Simulation summary

Formula & Case & Theory & Remark & Thermochemical onset at 0 K [eV] \\
\hline
Br-atom loss on electron ionization of gaseous PtBr$_2$(CO)$_2$ (products: PtBr(CO)$_2$⁺ + Br + 2 e⁻) & - & r2SCAN-D4//ωB97X-D3(BJ) & not checked against measurements & 11.30 \\
electron-induced cleavage of a free Ir(SiH$_3$)(CO)$_3$ molecule into neutral Ir(SiH$_3$)(CO)$_2$, the CO⁺ fragment ion and 2 outgoing electrons & - & B2GP-PLYP-D3(BJ)//ωB97X-D3(BJ) & not checked against measurements & 15.76 \\
the gas-phase dissociative electron attachment e⁻ + BiOF → BiO + F⁻ & - & B2GP-PLYP-D3(BJ)//ωB97X-D3(BJ) & not checked against measurements & 0.52 \\
gas-phase dissociative ionization e⁻ + Ru(cod)(CO)2 → Ru(cod)(CO) + CO⁺ + 2 e⁻ & cod: 1,5-cyclooctadiene & r2SCAN-D4//ωB97X-D3(BJ) & not checked against measurements & 15.87 \\
the gas-phase ion-pair formation e⁻ + TaCl4(OPh) → TaCl4⁺ + OPh⁻ + e⁻ & - & B2GP-PLYP-D3(BJ)//ωB97X-D3(BJ) & not checked against measurements & 8.31 \\
electron-induced cleavage of a free AsO$_2$(OH) molecule into neutral AsO$_2$, the OH⁺ fragment ion and 2 outgoing electrons & - & r2SCAN-D4//ωB97X-D3(BJ) & not checked against measurements & 15.98 \\
electron ionization of gaseous SH with loss of a neutral hydrogen atom to leave S⁺ + 2e⁻ & - & B2GP-PLYP-D3(BJ)//ωB97X-D3(BJ) & not checked against measurements & 13.79 \\
the gas-phase dissociative electron attachment e⁻ + GeCl2(SMe2) → GeCl(SMe2) + Cl⁻ & - & r2SCAN-D4//ωB97X-D3(BJ) & not checked against measurements & 0.43 \\
the gas-phase dissociative electron attachment e⁻ + WSF2 → WSF⁻ + F & - & r2SCAN-D4//ωB97X-D3(BJ) & not checked against measurements; a ground state's spin is unsure & 4.52 \\
the gas-phase dissociative ionization e⁻ + Sn(OH)(OiPr) → Sn(OH) + OiPr⁺ (rearranged) + 2 e⁻ & - & PBE0-D3(BJ)//ωB97X-D3(BJ) & not checked against measurements & 9.09 \\
the gas-phase dissociative ionization e⁻ + CH2FCH=CH2 → CHFCHCH2 + H⁺ + 2 e⁻ & parent molecule: 3-fluoropropene & r2SCAN-D4//ωB97X-D3(BJ) & - & 16.84 \\
gas-phase dissociative electron attachment e⁻ + tBuOH → (CH3)2COH + CH3⁻ & parent molecule: tert-butanol & r2SCAN-D4//ωB97X-D3(BJ) & not checked against measurements & 3.33 \\
electron-induced cleavage of a free Fe(C$_4$H$_6$)(CO)$_2$ molecule into neutral Fe(C$_4$H$_6$)(CO), the CO⁺ fragment ion and 2 outgoing electrons & ligand: butadiene & ωB97M-V//ωB97X-D3(BJ) & not checked against measurements; a ground state's spin is unsure; spin-contaminated & 15.28 \\
gas-phase ion-pair formation e⁻ + SiMe(NH2)3 → Si(NH2)3⁺ + CH3⁻ + e⁻ & - & CCSD(T)//ωB97X-D3(BJ) & not checked against measurements & 9.32 \\
the gas-phase dissociative ionization e⁻ + GeCl2(thf) → GeCl(thf)⁺ + Cl + 2 e⁻ & thf: tetrahydrofuran & r2SCAN-D4//ωB97X-D3(BJ) & not checked against measurements & 10.12 \\
gas-phase ion-pair formation e⁻ + AlMe(OH2) → Al(OH2)⁺ + CH3⁻ + e⁻ & - & r2SCAN-D4//ωB97X-D3(BJ) & not checked against measurements & 8.16 \\
gas-phase dissociative electron attachment e⁻ + BMe2(O2CH) → BMe(O2CH) + CH3⁻ & - & ωB97M-V//ωB97X-D3(BJ) & not checked against measurements & 3.41 \\
gas-phase dissociative ionization e⁻ + BMe(NMe2)2 → B(NMe2)2⁺ + CH3 + 2 e⁻ & - & PBE0-D3(BJ)//ωB97X-D3(BJ) & not checked against measurements & 9.15 \\
gas-phase electron-impact dissociative ionization WOBr$_2$ + e⁻ → Br⁺ + WOBr + 2e⁻ & - & r2SCAN-D4//ωB97X-D3(BJ) & not checked against measurements; a ground state's spin is unsure & 15.95 \\
the gas-phase dissociative ionization e⁻ + ZrF(OH)2 → ZrF(OH)⁺ + OH + 2 e⁻ & - & PBE0-D3(BJ)//ωB97X-D3(BJ) & not checked against measurements & 12.24 \\
gas-phase electron-impact dissociative ionization TaCl$_5$(OH$_2$) + e⁻ → Cl⁺ + TaCl$_4$(OH$_2$) + 2e⁻ & - & B2GP-PLYP-D3(BJ)//ωB97X-D3(BJ) & not checked against measurements & 16.66 \\
dissociative electron attachment to gas-phase BHCl yielding BH⁻ + Cl & - & ωB97M-V//ωB97X-D3(BJ) & not checked against measurements & 4.26 \\
dissociative electron attachment to gas-phase InCl$_2$I yielding InClI⁻ + Cl & - & r2SCAN-D4//ωB97X-D3(BJ) & not checked against measurements & 0.39 \\
dissociative electron attachment to gas-phase TeOF$_3$ yielding TeF$_3$⁻ + O & - & CCSD(T)//ωB97X-D3(BJ) & not checked against measurements & -0.02 \\